| Formula | Space group | Case | Theory | Remark | Result |
|---|---|---|---|---|---|
| intermetallic HfTi7 | Fm-3m | double counting: fixed, bands: pbesol, kelvin: 600 | PBEsol+DMFT at 600 K with a fixed double counting, paramagnetic | - | paramagnet's gap by DMFT 0.0 eV; mass enhancement by DMFT 1.22; electronic heat capacity coefficient γ by DMFT, per formula unit 40.7 mJ/(mol K²); paramagnet's largest lasting local moment along one axis by DMFT 0.26 μB; largest instantaneous local moment along one axis by DMFT 1.69 μB |
| In3B4 (indium boride) | C2/m | - | DFT-PBEsol | - | net magnetic moment 0.0 μB/atom |
| Fe4Ni3PtSi16 | P4/mmm | - | DFT-PBEsol | - | shear modulus 57.5 GPa; Young's modulus 156 GPa |
| Sc2GaO4 (scandium gallium oxide) | P21/c | - | DFT (r2SCAN) | - | net magnetic moment 0.0 μB/atom |
| Ag2CdGeTe4 | I-4 | - | r2SCAN+rVV10 | - | density 5.97 g/cm³; energy above competing phases 6 meV/atom; cohesive energy 2.89 eV/atom |
| Fe2GeAs | P-6m2 | - | DFT (r2SCAN) | not an altermagnet | spin polarisation of a current along its best direction 0.00 %; largest altermagnetic splitting 0.00 eV; mean altermagnetic splitting 0.000 eV |
| magnesium scandium sulfide | Cm | - | DFT (r2SCAN) | - | density 3.01 g/cm³; energy above competing phases 67 meV/atom; cohesive energy 5.08 eV/atom |
| silver antimonate | C2/m | - | DFT (r2SCAN) | - | energy above competing phases 10 meV/atom |